Q: What does PBEsol give for monoclinic Ag2KSSbSe3 [Cm]?
A: The mean distance from the Ag site to its 4 nearest neighbours is 2.630 Å.

Task: estimate the r2SCAN+D3(BJ) result for monoclinic AgAlSSe [Pm].
Answer: mean distance from the Ag site to its 4 nearest neighbours 2.671 Å

Q: What does r2SCAN give for monoclinic silver cadmium indium selenide (AgCd2InSe4) [Cm]?
A: The mean distance from the Ag site to its 4 nearest neighbours is 2.647 Å.

Task: estimate the r2SCAN+rVV10 result for AgGaSSe [C2/m].
Answer: mean distance from the Ag site to its 4 nearest neighbours 2.690 Å